We ran r2SCAN+U on Sr6CoRu2O12 (C2/m) and found that its specific heat cv at 298 K is 0.442 J g⁻¹ K⁻¹.
When tetragonal Ba₃In₂O₅Se (P4/mmm) is calculated with DFT (r2SCAN), the specific heat cv at 298 K is 0.302 J g⁻¹ K⁻¹.
We ran DFT (r2SCAN) on h-InO₃Tb and found that its specific heat cv at 298 K is 0.313 J g⁻¹ K⁻¹.
We ran r2SCAN+rVV10 on tetragonal CdMgSe₂ (P4̄m2) and found that its specific heat cv at 298 K is 0.318 J g⁻¹ K⁻¹.